Computed values

At the HSE level, a neutral O vacancy (site 4 of 5) in SrBiVO5 (P-1) (32-atom cell, from the pure elements) shows a formation energy of 4.4 eV. At the r²SCAN level, the point defect Mo_W in WAl2O6 (P4_2/mnm) (1/4 substitution) shows a lattice constant a of 4.486 Å, a lattice constant c of 8.596 Å, a mean distance from the doped site to its 6 nearest neighbours of 1.912 Å and a change in volume per atom of -0.086 %. At the LDA level, the (110) AlCu2Y3 surface (P4/mmm) (d_slab = 9.7 Å) shows a work function of 3.6 eV. According to r²SCAN, the point defect Bi_Ni in awaruite (FeNi3) (1/24 substitution) (remark: doubtful) has a net spin moment of the cell of 40.03 μB. According to MS0, the (0001) surface of TiZn3 (P63/mmc) (6.4 Å film) has a work function of 4.2 eV. At the HSE level, the neutral point defect Vac_Se in SnCu2MgSe4 (I-42m) (32 atoms/cell) shows a calculated widest gap near the Fermi level of 1.067 eV and a calculated gap between filled and empty levels of 1.067 eV. According to PET-MAD-S 1.6 (machine-learned potential), Zr6SeS3 (Amm2) has a volume of 20 Å³ per atom. At the LDA level, the (010) surface of Mo2RuTe4 (P-1) (13.9 Å film) shows an ionization energy of 5.0 eV. According to HSE, a neutral Ga vacancy (next to 8 Ga and 4 Sc) in Sc2CoNiGa10 (P4/mmm) (28-atom cell) has a density of states within about 0.4 eV of the Fermi level of 0.266 states/eV per atom. According to PBEsol+DMFT, the neutral point defect Vac_Fe in AlGaFe2 (Fm-3m) (32 atoms/cell) (remark: doubtful: the cell, or its vacuum, may be too small for this result) has a largest lasting moment of a d shell in the paramagnet of 1.460 μB and a largest instantaneous moment of a d shell of 2.067 μB. At the r²SCAN level, W6SrS8 (R-3) shows a density of 8.296 g/cm³, a mean distance to the nearest neighbour of 2.456 Å and a mean distance from W to its 9 nearest neighbours of 2.579 Å. According to GGA-PBEsol, the point defect Sb_Te (next to 4 Hg) in Zn2Hg4Se3Te3 (Pm) (1/6 substitution) (remark: doubtful: the moment doesn't fit the electron count, so bands are partly filled on this k-mesh) has a net spin moment of the cell of 0.588 μB and a largest spin moment on one atom of 0.113 μB. At the GGA-PBEsol level, Ga5InPt2Zr8 (I4/mmm) shows a formation energy of -0.6 eV per atom. At the HSE level, the (010) Ni5Ge surface (Cmmm) (d_slab = 10.4 Å) shows a calculated band gap of 0.0 eV. According to PBE0, the point defect Ge_P (site 5 of 5) in Ba2P7Br (P2_1/m) (1/28 substitution) has a calculated widest gap near the Fermi level of 1.557 eV, a calculated gap between filled and empty levels of 1.557 eV, a net spin moment of the cell of 1 μB and a largest spin moment on one atom of 0.263 μB. According to GGA-PBEsol, the point defect Pd_Ni in spinel nickel orthogermanate (1/8 substitution) has a calculated gap between filled and empty levels of 0.000 eV.